crystal, system, method, remark, soft-mode frequency (E ∥ a) [1/cm], soft-mode frequency ω_s in the b direction [1/cm], soft-mode frequency along the c axis [1/cm], fraction of the a-axis ionic permittivity due to the soft mode, b-axis soft-mode contribution normalized to the b-axis ionic dielectric constant, relative contribution of the soft mode to the lattice dielectric constant along c
SrTiO3 with the perovskite structure, "(110) film at +3% biaxial strain, space group Cc, pseudocubic axes a ≤ b", PBEsol, "the same calculation in r2SCAN+rVV10 missed its lab check; the cell is polar, so this may be a frozen ferroelectric's response; r2SCAN+rVV10 missed a lab check of how strain shifts anatase's soft mode; omits the quantum motion that keeps real SrTiO3 non-polar", 96, 96, 62, 0.16, 0.16, 0.30
CaTiO3 with the perovskite structure, "(111) film at +2% biaxial strain, space group Pc, pseudocubic axes a ≤ b ≤ c", LDA, "the same calculation in r2SCAN+rVV10 missed its lab check; the cell is polar, so this may be a frozen ferroelectric's response; r2SCAN+rVV10 missed a lab check of how strain shifts anatase's soft mode", 88, 88, 88, 0.25, 0.25, 0.38
SrTiO3 with the perovskite structure, "(001) film clamped to the lattice of CaRuO3, space group I4cm, pseudocubic axes a ≤ b", LDA, "the same calculation in r2SCAN+rVV10 missed its lab check; the cell is polar, so this may be a frozen ferroelectric's response; r2SCAN+rVV10 missed a lab check of how strain shifts anatase's soft mode; omits the quantum motion that keeps real SrTiO3 non-polar", 153, 153, 154, 0.23, 0.23, 0.70
anatase TiO2 supercell of 8 formula units with 1 Sc and 1 P substituting for Ti, "lowest arrangement found, stress-free, space group Cm, the ideal anatase cell's axes a ≤ b", PBEsol, "the same calculation in r2SCAN+rVV10 missed its lab check; the cell is polar, so this may be a frozen ferroelectric's response", 243, 290, 224, 0.26, 0.29, 0.16